Computed values

We ran rVV10 on Ta3S2 [I4/mmm, #139] and found that its density of states within about 0.4 eV of the Fermi level is 0.534 states/eV per atom.
When a mercury-for-copper substitution (HgCu) (next to 4 As and 6 Cu) in Cu4CaAs2 [R-3m, #166] (1 in 16) is calculated with r²SCAN+SOC, the density of states within about 0.4 eV of the Fermi level is 0.179 states/eV per atom.
When a ruthenium-for-iron substitution (RuFe) in Fe2HfSr3O9 [P-3m1, #164] (1 in 6) is calculated with r2SCAN (remark: doubtful), the computed widest gap near the Fermi level is 0.492 eV.
We ran PBEsol on InAu [P6_3/mmc, #194] and found that its volume is 21.9 Å³/atom.
We ran HSE06 on ordered Rb0.5K0.5AgTe [P-3m1, #164] and found that its lattice constant a is 4.818 Å, its lattice constant c is 10.10 Å, its density is 4.870 g/cm³, its mean distance to the nearest neighbour is 3.104 Å and its shortest distance between two atoms is 2.782 Å.
We ran r²SCAN+SOC on a neutral vacancy on the platinum sublattice (VPt) (4-fold site) in AlZn2Pt4La [R-3m, #166] (32-atom cell, from the pure elements) (remark: doubtful: it includes the strain energy of another functional's geometry) and found that its formation energy is 1.09 eV.
When a neutral vacancy on the niobium sublattice (VNb) (site 4 of 4) in Nb4Hf2CN5 [P3m1, #156] (48-atom cell) is calculated with r2SCAN, the mean outward shift of the defect site's first shell of neighbours is 0.068 Å and the largest shift of a host atom is 0.104 Å.
We ran r2SCAN on a copper-for-palladium substitution (CuPd) (site 3 of 3) in Pd5PtGeSi2 [Amm2, #38] (1 in 20) and found that its lattice constant a is 3.522 Å, its lattice constant b is 11.29 Å, its lattice constant c is 6.575 Å, its mean distance from the doped site to its 11 nearest neighbours is 2.717 Å and its change in volume per atom is -0.811 %.
We ran r2SCAN on the (010) surface of Ru6ZrHf5 [Cmmm, #65] (20.5 Å film) and found that its density of states within about 0.2 eV of the Fermi level is 0.380 states/eV per atom.
When the (101) surface of magnesium indium selenide (MgIn2Se4) [I-42m, #121] (10.3 Å film) is calculated with HSE06, the surface energy is 0.44 J/m2.
We ran r²SCAN+rVV10 on a neutral vacancy on the indium sublattice (VIn) (site 1 of 3) in ordered In0.5Al0.5P0.5Sb0.5 [Pmm2, #25] (24-atom cell) (remark: doubtful) and found that its net spin moment of the cell is 0.111 μB and its largest spin moment on one atom is 0.016 μB.
When the (110) surface of Ge3Si [P21/m] (10.1 Å film, hydrogen-capped) is calculated with r2SCAN, the electron affinity is 3.25 eV.